## In₂Ga₂SSe₃ [R3m, no. 160]
BEEF-vdW results
hole effective mass (harmonic mean over directions): 0.376 m_0

## CsRb2Na3As2 [R-3m]
r2SCAN+SOC results
remark: doubtful
hole effective mass (harmonic mean over directions): 1.431 m_0

## GaB₄P₄Sb [I4̄, no. 82]
r2SCAN results
hole effective mass (harmonic mean over directions): 0.331 m_0

## Sr₄SeTe₃ [Cmmm, no. 65]
mBJ results
hole effective mass (harmonic mean over directions): 0.472 m_0

## KBrCl2 [R-3m]
r2SCAN results
remark: doubtful
hole effective mass (harmonic mean over directions): 2.452 m_0

## YSc₆AlN₈ [Cmmm, no. 65]
BEEF-vdW results
remark: doubtful: the gap is so narrow that the bands may be inverted
hole effective mass (harmonic mean over directions): 0.355 m_0

## PbMg2CdTeSSe2 [P1]
EV93 results
hole effective mass (harmonic mean over directions): 0.718 m_0

## Zn₂MnI₆ [P3̄1m, no. 162]
LDA results
remark: doubtful
hole effective mass (harmonic mean over directions): 0.984 m_0

## AuCuGa₂O₄ [P6̄m2, no. 187]
WC results
remark: doubtful: the gap is so narrow that the bands may be inverted
hole effective mass (harmonic mean over directions): 0.476 m_0

## ZrSi₂C₃ [Imm2, no. 44]
PBEsol results
remark: doubtful: the gap is so narrow that the bands may be inverted
hole effective mass (harmonic mean over directions): 0.788 m_0

## Hg₆Se₅S [C2, no. 5]
r2SCAN+D3(BJ) results
hole effective mass (harmonic mean over directions): 3.019 m_0
highest phonon frequency at q = 0 for the cell used in the calculation: 324.5 cm^-1
enthalpy of mixing ΔH_mix from the P3221 end members HgSe and HgS: 2.376 meV atom⁻¹

## InGa₄Sb₅ [I4̄, no. 82]
r2SCAN results
hole effective mass (harmonic mean over directions): 0.047 m_0

## BaSrCa₂Bi₂O [I4mm, no. 107]
BLYP results
hole effective mass (harmonic mean over directions): 0.217 m_0
Voigt–Reuss–Hill shear modulus: 21.94 GPa
Young's modulus E in the Hill approximation: 53.41 GPa
elastic stiffness c11: 68.33 GPa
elastic stiffness c12: 26.28 GPa

## HgZnS2 [P3m1]
PBEsol results
remark: doubtful: the gap is so narrow that the bands may be inverted
hole effective mass (harmonic mean over directions): 0.147 m_0

## SrLa₂O₂F₄ [I4/mmm, no. 139]
BLYP results
hole effective mass (harmonic mean over directions): 5.615 m_0

## RbCdP [P6̄m2, no. 187]
HLE16 results
remark: doubtful
hole effective mass (harmonic mean over directions): 0.270 m_0

## TiRhAs [F4̄3m, no. 216]
r2SCAN results
hole effective mass (harmonic mean over directions): 0.543 m_0

## H₂InIBr₄ [P1, no. 1]
HSE06+D3(BJ) results
remark: doubtful
hole effective mass (harmonic mean over directions): 1.556 m_0

## Bi₄SeTe₅ [C2/m, no. 12]
r2SCAN+D3(BJ) results
hole effective mass (harmonic mean over directions): 0.176 m_0
highest phonon frequency at q = 0 for the cell used in the calculation: 150.7 cm^-1

## LiSc₂TaO₆ [R3, no. 146]
WC results
hole effective mass (harmonic mean over directions): 2.801 m_0
Voigt–Reuss–Hill shear modulus: 63.56 GPa
Young's modulus E in the Hill approximation: 162.2 GPa
elastic stiffness c11: 243.0 GPa
elastic stiffness c12: 110.8 GPa

## CdMg4Se4Te [Imm2]
r2SCAN results
hole effective mass (harmonic mean over directions): 0.623 m_0

## Sr2InO3H [I4mm]
LDA results
hole effective mass (harmonic mean over directions): 0.694 m_0

## Sc₂SSeH₂ [P3̄m1, no. 164]
WC results
hole effective mass (harmonic mean over directions): 0.155 m_0

## RbKH₂I₄ [I222, no. 23]
r2SCAN results
hole effective mass (harmonic mean over directions): 0.842 m_0